Computed values

According to WC, Hf3ZrSe4H8 (R3m) has a calculated Eg of 0.23 eV. According to DD-r2SCANH, a chromium-for-cadmium substitution in stannite Cu2CdSiTe4 (1 out of 4) has a calculated width of the largest electronic gap close to EF of 0.459 eV, a calculated electronic gap between occupied and empty levels of 0.348 eV, a cell spin magnetic moment of 4 Bohr magnetons and a largest local magnetic moment (spin contribution) of 3.880 Bohr magnetons. According to vdW-DF2, hexagonal YCuZn(10-10) surface (P-62m) (6.1 Å thick layer) has a WF of 3.42 eV. According to r²SCAN, Hf3ZrRu4 (Pmmm) has a lattice constant a of 3.243 Å, a unit cell dimension b of 4.573 Å and a c-axis length of 9.148 Å. According to r2SCAN+rVV10, a chromium-for-titanium substitution (site 1 of 2) in D024 TiPd3 (P63/mmc) (1 out of 12) has a density of states within about 0.4 eV of the Fermi energy of 0.337 states/eV per atom, a degree of spin polarisation around EF of 15.69 %, a cell spin magnetic moment of 3.586 Bohr magnetons and a largest local magnetic moment (spin contribution) of 3.478 Bohr magnetons. According to r2SCAN+SOC, a germanium-for-silicon substitution in tetragonal CeMnSi (P4/nmm) (1 out of 8) has a density of states within about 0.4 eV of the Fermi energy of 1.748 states/eV per atom. In experiments on Ag (Fm-3m), the mean surface energy is 1.14 J/m² (crystal-vapor). According to r²SCAN, 4H-silver(10-11) surface (6.6 Å thick layer) has a surface energy σ of 1.00 J m-2. When LiNbO3 (R3c) is measured, the optical gap is 3.9 eV (single crystal, 298 K, approximate, absorption edge near 320 nm, undoped, unreduced). According to r²SCAN, a phosphorus-for-oxygen substitution in ilmenite-type lithium niobate (R-3) (1 out of 24) has a calculated width of the largest electronic gap close to EF of 1.281 eV and a calculated electronic gap between occupied and empty levels of 1.270 eV. At the SG4 level, triclinic LaNiCu2(001) surface (P-1) (6.0 Å thick layer) shows a WF of 4.00 eV. At the HSE level, Ga3PAs2 (C2/m) shows a density of states within about 0.4 eV of the Fermi energy of 0.402 states/eV per atom. According to r2SCAN+SOC, rhombohedral HgInPSe(11-20) surface (R3m) (12.6 Å thick layer) has an IP of 5.50 eV. According to HSE, an antimony-for-silicon substitution (next to 1 Ge and 3 Si) in trigonal SnSiGe2 (P3m1) (1 out of 8) has a density of states within about 0.4 eV of the Fermi energy of 0.193 states/eV per atom. According to GGA-PBEsol, a lithium-for-silver substitution (12-fold site) in monoclinic YAg8Al4 (C2/m) (1 out of 16) has a density of states within about 0.4 eV of the Fermi energy of 0.345 states/eV per atom. At the HSE level, tetragonal Y5InSe4(001) surface (I4/m) (8.7 Å thick layer) (remark: doubtful) shows a calculated smallest valence-to-conduction band gap at the same k-point of 0.248 eV. At the MACE-MPA-0 (machine-learned potential) level, V3Te2Se4 (Cm) (remark: doubtful: it includes the strain energy of another functional's geometry) shows a ΔHf of -0.57 eV atom⁻¹. At the HSE level, a neutral titanium vacancy defect in rhombohedral Mg2Ti3AlS8 (R-3m) (simulation box of 28 atoms) shows a density of states within about 0.4 eV of the Fermi energy of 0.025 states/eV per atom, a degree of spin polarisation around EF of 16.03 %, a cell spin magnetic moment of 2 Bohr magnetons and a largest local magnetic moment (spin contribution) of 0.829 Bohr magnetons. According to HSE, a neutral carbon vacancy defect in monoclinic Y6C2N (C2/m) (simulation box of 36 atoms) (remark: doubtful: the average over energy may be far from the value at the Fermi level itself, and can even change the other way) has a density of states within about 0.4 eV of the Fermi energy of 0.549 states/eV per atom. At the DFT-LDA level, orthorhombic Ga3NPSb (Imm2) shows a density of states within about 0.2 eV of the Fermi energy of 0.191 states/eV per atom. According to HSE, Hf substituting for V in Nb2V3Al (R-3m) (1 in 12) has a density of states within about 0.4 eV of the Fermi energy of 0.717 states/eV per atom. At the HSEsol level, Ba3ScHf2O9 (P-3m1) shows a density of states within about 0.4 eV of the Fermi energy of 0.478 states/eV per atom. According to N12, a silicon-for-aluminum substitution in tetragonal MgInAlSe4 (I-4) (1 out of 8) (remark: doubtful: it includes the strain energy of another functional's geometry) has a substitution energy of 2.03 eV. According to HISS, rhombohedral RbEuS2(11-20) surface (R-3m) (8.3 Å thick layer) has a magnetic moment per atom of 1.50 μB per atom. According to r2SCAN+SOC, neutral antisite niobium on the tantalum sublattice (site 2 of 3) in orthorhombic Ta5NbMo6 (Immm) (simulation box of 24 atoms) has a density of states within about 0.4 eV of the Fermi energy of 0.724 states/eV per atom. According to r2SCAN+rVV10, rhombohedral IrRh2NiAl4(10-10) surface (R-3m) (3.6 Å thick layer) has a calculated Eg of 0.00 eV.